* At2 Ce2 Pb1 in P-3m1: r²SCAN+rVV10 (remark: One compound that might be among its lowest competing phases, Ce3PbAt3 (structure by analogy, space group I4_132, with 28 atoms in its primitive cell), went uncalculated, so the energy above the hull may be too low) energy above the hull (EAH) 0.0 meV atom⁻¹
* yttrium bismuth protactinium oxide (Y2BiPaO8) in P2/m: r²SCAN energy above the hull (EAH) 77 meV atom⁻¹, atomization energy per atom 6.34 eV per atom, ρ 7.96 g/cc, DFT+SOC formation energy -3.005 eV per atom
* CoPdIn2 in P4/mmm: r²SCAN imaginary part of the interband dielectric function at 3 eV 14, imaginary part of the interband dielectric function at 5 eV 9.3
* Mg3Pd6Zn intermetallic in P21/m: r²SCAN ρλ along the worst axis 22.1 ×10⁻¹⁶ Ω m²
* Sc3MgRh4 intermetallic in R-3m: r²SCAN D(E_F) 0.30 per eV per atom
* barium gold fluoride (BaAuF) in Cmcm: HSE calculated band-gap energy (incl. SOC) 0.15 eV
* T2-phase Nb5GeB2: r²SCAN n(B 2p) per atom summed over filled states 2.5, B 2p-band center vs. E_F (occupied states) -3.10 eV
* C5H10N3O4P in P-1: r²SCAN+rVV10 calculated band gap 3.37 eV